Computed values

Compound, Symmetry, Functional, Real part of the relative permittivity at 633 nm, Im(ε) at 633 nm
Pt₅Ge₂, "P4/mmm, tetragonal", r²SCAN, 1.7, 49
CaNi₂Al₄, "Pnma, orthorhombic", r²SCAN, -8.4, 11
Nb₆IrSn, "Pm3̄, cubic", r²SCAN, -6.7, 31
V₂NiRh, "I4/mmm, tetragonal", r²SCAN, -7.4, 40
CrMnFeSi, "F4̄3m, cubic", r²SCAN, 28, 33
TmRhAl, "Pnma, orthorhombic", r²SCAN, -2.5, 15
Ti10PdSb5, I422, r²SCAN, -0.24, 13
ordered PtCd₀.₅Zn₀.₅, "P4/mmm, tetragonal", r²SCAN, -6.9, 16
ZrNb₂AlB₈, "P6/mmm, hexagonal", r²SCAN, -0.02, 26
MgZrRhZn, "F4̄3m, cubic", r²SCAN, 7.8, 15
Mg₆ZnSn, "P4/mmm, tetragonal", r²SCAN, -22, 19
La₅RhTe₄, "I4/mmm, tetragonal", r2SCAN+rVV10, 4.6, 4.2
Sc₂HfZr₆, "C2/m, monoclinic", r²SCAN, -2.5, 25
RhPd₃Sb₂, "C2/m, monoclinic", r²SCAN, -4.6, 30
Ca4SnBi2, C2/m, r2SCAN+rVV10, 12, 7.4
La₄Ge₅Si₂, "P2/m, monoclinic", r²SCAN, -3.8, 19